Task: estimate the r2SCAN+rVV10 with HSE06 band edges result for Fm$\bar{3}$m Xe (100) deposited on I4/mmm Ba$_{2}$ZnN$_{2}$ (001), coincidence cell 2.
Answer: VBO (film relative to the substrate) -6.42 eV and CBO (film relative to the substrate) -0.631 eV